First-principles data

Calculations on a C atom (in C2H5S; bonded to 2 H, C and S) of reacted EtSH (split into C3H8S (with CH3 from the slab, with no bond to the surface) and H (on O)) on α-cristobalite SiO2(101) with 4.9 OCH3 per nm² (coverage 0.61 per nm²) with r2SCAN ΔSCF on r2SCAN+rVV10 geometries (remark: its lab check passed, but had no case like this; other products may be lower) yield a BE(C 1s) relative to E_vac of the surface prior to adsorption (single-line experimental calibration) of 290.37 eV. With rev-vdW-DF2, we obtain for Si/Ti-terminated Ti5Si3(0001) with O at the transition state for inward diffusion (2.1 × 10¹⁴ O atoms/cm², between the preferred subsurface site in the top 2.15 Å and the preferred site 2.15–4.3 Å deep) a frequency ν of the softer of the two O vibrations perpendicular to the diffusion path, host held fixed of 429 cm^-1 and a frozen-host vibration frequency of the oxygen atom for the harder of its two modes transverse to the path of 645 cm^-1. With r²SCAN, we obtain for Mg_Si at the (113) twin boundary in C54 TiSi2 (A = 0.72 nm² per solute, unit cell set with c > b > a) (remark: not checked against measurements) a ΔE_seg for the lowest-energy segregation site, bulk TiSi2 substitutional reference (negative = attractive) of -1.62 eV. Calculations on Ge(SiH3)3-OH dissolved in water (pre-attack state, target bond denoted by the dash) with ωB97M-V/SMD//B3LYP-D4 yield a Wiberg bond index of the Ge–O bond to the leaving group of 0.73, a partial charge on the central Ge from IAO population analysis of 0.33 e, an IAO charge on the leaving O of -0.89 e, a HOMO energy of -9.252 eV and an orbital energy of the possibly diffuse LUMO of 0.746 eV. With optB88-vdW//rev-vdW-DF2, we obtain for conversion of surface-bound cyclo[C(CO)CHCHCHCH] to cyclo[C(CO)CCHCHCH] by O adatoms, with OH* as co-product, on Pt(111) (remark: not checked against measurements) a reaction energy with each species adsorbed separately of 0.62 eV. With HSE, we obtain for a Zn atom (bonded to 3 O at 1.94 to 2.10 Å and 1 Zn at 2.61 Å; 1.7 Å from the defect's centre; 2.6 Å into the amorphous InGaZn4O7 from the interface) at an O vacancy (charge 0; 2.7 Å into the amorphous InGaZn4O7 from the interface) in a stack of amorphous HfO2 on amorphous InGaZn4O7 (remark: one small model of the interface) a Zn IAO charge (ground state) of 1.34 e. Calculations on the gas-phase dissociative ionization e⁻ + NbF5(PH3) → NbF5⁺ + PH3 + 2 e⁻ with CCSD(T)//ωB97X-D3(BJ) (remark: not checked against measurements) yield a thermochemical reaction threshold ΔE(0 K) of 13.80 eV. Calculations on substitutional Hf on the In site (Hf_In) in rhombohedral indium gallium zinc oxide (ZnInGaO4) (R3m) (ordered host, 1×10²⁰ defects per cm³ in charge state +1, excluding free-carrier scattering) with r2SCAN + T-matrix and Boltzmann transport (remark: this method missed its lab check on dopants that give free carriers; the defect's scattering is probably a little low; the real, disordered material conducts heat much less well) yield a ⟨τph-def⁻¹⟩ at 0.5 THz (IFC perturbation only) of 0.0038 ns⁻¹, a ⟨τph-def⁻¹⟩ at 1 THz (IFC perturbation only) of 0.061 ns⁻¹, a ⟨τph-def⁻¹⟩ at 1.5 THz (IFC perturbation only) of 12 ns⁻¹, a ⟨τph-def⁻¹⟩ at 2 THz (IFC perturbation only) of 1.1 ns⁻¹ and a ⟨τph-def⁻¹⟩ at 3 THz (IFC perturbation only) of 32 ns⁻¹. With r2SCAN+rVV10//rev-vdW-DF2, we obtain for bond scission in adsorbed HfNF3 yielding HfF3* + N* on the Hf/N termination of HfN(100) (remark: this method puts whole depositions too far uphill) a reaction energy with each species adsorbed separately of 2.71 eV. With GGA-PBEsol, we obtain for the band of the O-H stretch of weakly hydrogen-bonded OH bonded to Ga (one mode per cell) at the reacting site after the step O-H* + MoO2Cl2 → O-MoO2Cl* + HCl on GaAs(110) fully covered with Ga–OH and As–H groups (one adsorbate per top-layer Ga or As) (cell area 1.4 nm²) (remark: the product may have lower forms) a wave number (harmonic) of 3468 cm^-1. Calculations on substitutional C on the O site (C_O) in monoclinic zirconia (P2_1/c) (oxygen site having 3 zirconium neighbours, mean distance 2.09 Å, excess of spin-up over spin-down worth 0 μB at charge +6 and 1 μB at charge +5) with HISS (remark: it has rearranged away from the named sites; one charge is never the lowest (negative U); an unsure charge correction; such values missed their lab check) yield a PL FWHM (0 K, electron capture, initial charge +6) of 0.47 eV. With harmonic transition-state theory on optB88-vdW//rev-vdW-DF2, we obtain for Br transfer to the surface (MoO2Br2* → MoO2Br* + Br*) on the Si-terminated Mo3Si(110) slab with a preadsorbed I layer of 5.9 atoms nm⁻² (surface cell area 1.35 nm²) (remark: the same calculation in rev-vdW-DF2 missed its lab check on clean surfaces' barriers; the layer rearranges into a higher form than its reference, and a lower one may exist; the barrier may be far too high, as the path may not begin at the reactant's lowest pose; only an estimate, as no saddle converged; may be too fast, as any rise to the separated fragments isn't counted) a log10 kf(200 °C) in s⁻¹ of 8.5, a log10 kf(300 °C) in s⁻¹ of 9.2 and a log10 kf(400 °C) in s⁻¹ of 9.7. Calculations on O vacancy with added N near the amorphous HfO2/amorphous InGa3Zn2O8 interface (0.2 Å into the a-HfO2 from interface 1) with r²SCAN (remark: one site in one model; shallow levels aren't counted; includes a wider rearrangement of the stack; a more oxidized form may be more stable) yield a most stable defect charge state with the Fermi energy at the amorphous InGa3Zn2O8 valence-band edge of 5 e. With r²SCAN, we obtain for substitutional O (O_C) in diamond (carbon) (q = -1, point group Cs, approximately C_2v) an average distance between the defect O atom and 2 neighboring C atoms of 1.402 angstrom and a total magnetic moment (spin contribution) of 1 Bohr magnetons. Calculations on the ligand transfer O* + PCl3 → O-PCl2* + Cl*, which hands Cl to a top Ti atom (originally bonded to 5 O) on bare rutile TiO2(110) (1.15 nm² cell) with r2SCAN+rVV10 (remark: not checked against measurements; its electronic state is in doubt; sensitive to the slab's thickness; the surface has already gained unpaired spins) yield an initial-state adsorption energy E_ads (negative values indicate binding) of -0.84 eV. With PBEsol on HSE06 geometries, we obtain for the vacancy–Sc complex (V_Mg–Sc_Mg) in cubic magnesium oxide (MgO) (Fm-3m) (charge +1, S = 1, approximately C2v symmetry) (remark: HSE06, which gave the structure, may spread the hole too far) a N↑ − N↓ summed over all Mg atoms of -0.02 electrons, a N↑ − N↓ summed over all O atoms of 2.02 electrons and a N↑ − N↓ summed over all Sc atoms of 0.00 electrons.